First-principles data

SnSSe [P63mc], sheet, 2 layers / r²SCAN+D3(BJ) / energy of cleavage: 0.31 J/m²
monoclinic SnTiSSe3 [Pm], two-dimensional (2D) nanosheet, 1 layer / DFT-LDA / energy of cleavage: 0.29 J/m²